Task: estimate the HSE result for the (101) surface of SrCuSeF in P4/nmm (ending in Sr over CuF, from the bulk band edges).
Answer: conduction band minimum below the vacuum level 0.5 eV

Q: What does r²SCAN give for the (100) facet of Rb2ZrMo3O12 in C2/c, no. 15 (terminated by O over O and Rb, from the bulk band edges)?
A: The conduction band minimum below the vacuum level is 3.4 eV.

Task: estimate the r²SCAN result for the (210) facet of VCoSi in Pnma, no. 62 (terminated by Si over V, from the bulk band edges).
Answer: conduction band minimum below the vacuum level 4.8 eV

Task: estimate the HSE result for the (110) facet of zircon-type GdVO4 (terminated by 2 O over GdV, from the bulk band edges).
Answer: conduction band minimum below the vacuum level 4.3 eV

Task: estimate the HSE result for the (101) surface of HfTiO4 in I41/a (ending in O over Hf, from the bulk band edges).
Answer: conduction band minimum below the vacuum level 2.1 eV

Task: estimate the r²SCAN result for the (001) surface of SrHfO3 in Cmcm (ending in O over Hf2O2, from the bulk band edges).
Answer: conduction band minimum below the vacuum level 1.4 eV

Q: What does r²SCAN give for the (010) facet of ScRhO3 in P2_1/c, no. 14 (terminated by a half-occupied layer of O over O and 2 Rh, from the bulk band edges)?
A: The conduction band minimum below the vacuum level is 3.9 eV.

Q: What does r²SCAN give for the (10-11) surface of Ba3V2O3S4 in P63 (ending in BaS over S, from the bulk band edges)?
A: The conduction band minimum below the vacuum level is 3.9 eV.

Task: estimate the r²SCAN result for the (100) surface of SrO2 in Pnma (ending in SrO2 over SrO2, from the bulk band edges).
Answer: conduction band minimum below the vacuum level 1.2 eV

Q: What does r²SCAN give for the (110) facet of double perovskite Ba2InSbO6 (terminated by 2 O over Ba2InSbO2, from the bulk band edges)?
A: The conduction band minimum below the vacuum level is 4.7 eV.

Task: estimate the r²SCAN result for the (10-1) surface of Cu2(PO4)F in C2/c (ending in O over CuO, from the bulk band edges).
Answer: conduction band minimum below the vacuum level 5.9 eV

Task: estimate the HSE result for the (31-2) facet of monoclinic Ag3VO4 (terminated by O over 2 O, from the bulk band edges).
Answer: conduction band minimum below the vacuum level 4.1 eV

Task: estimate the r2SCAN+rVV10 result for the (100) facet of Pb7SnTe8 in Fm-3m, no. 225 (terminated by Pb4Te4 over Pb3SnTe4, from the bulk band edges).
Answer: conduction band minimum below the vacuum level 3.6 eV

Task: estimate the r²SCAN result for the (101) facet of scheelite-type LiScF4 (terminated by F over Li, from the bulk band edges).
Answer: conduction band minimum below the vacuum level 2.7 eV

Q: What does HSE give for the (01-12) facet of AgSn2(PO4)3 in R-3c, no. 167 (terminated by a half-occupied layer of AgO2 over PO2, from the bulk band edges)?
A: The conduction band minimum below the vacuum level is 4.5 eV.

Task: estimate the HSE result for the (-111) facet of PtB2S4O16 in P-1, no. 2 (terminated by O (out of BO) over O, B (out of BO) and 4 O, from the bulk band edges).
Answer: conduction band minimum below the vacuum level 3.9 eV

Q: What does r²SCAN give for the (11-1) facet of La2CuS4 in P2_1/c, no. 14 (terminated by S over Cu (out of CuS), S (out of CuS), S, La, S, La and S, from the bulk band edges)?
A: The conduction band minimum below the vacuum level is 3.2 eV.

Q: What does HSE give for the (103) surface of Ba2CaO2F2 in I4/mmm (ending in half a plane of O over F, from the bulk band edges)?
A: The conduction band minimum below the vacuum level is 0.3 eV.

Q: What does r2SCAN+rVV10 give for the (01-13) facet of Ge2Sb2Se5 in P-3m1, no. 164 (terminated by GeSbSe2 over Se, from the bulk band edges)?
A: The conduction band minimum below the vacuum level is 4.1 eV.

Task: estimate the HSE result for the (101) facet of chalcopyrite CuAlS2 (terminated by S over Al, S and Al, from the bulk band edges).
Answer: conduction band minimum below the vacuum level 3.2 eV

Q: What does r2SCAN+rVV10 give for the (010) facet of PbSn3Te4 in Cmmm, no. 65 (terminated by PbSnTe2 over Sn2Te2, from the bulk band edges)?
A: The conduction band minimum below the vacuum level is 3.6 eV.

Q: What does r2SCAN+rVV10 give for the (021) surface of Nb2PS10 in P21212 (ending in P over S, S and 8 S, from the bulk band edges)?
A: The conduction band minimum below the vacuum level is 3.9 eV.

Q: What does r²SCAN give for the (100) facet of orthorhombic AgF2 (terminated by a half-occupied layer of F over a half-occupied layer of Ag, F, a half-occupied layer of F and Ag, from the bulk band edges)?
A: The conduction band minimum below the vacuum level is 6.6 eV.

Q: What does HSE give for the (100) facet of defect chalcopyrite ZnGa2Te4 in I-4, no. 82 (terminated by 2 Te over ZnGa2, from the bulk band edges)?
A: The conduction band minimum below the vacuum level is 4.2 eV.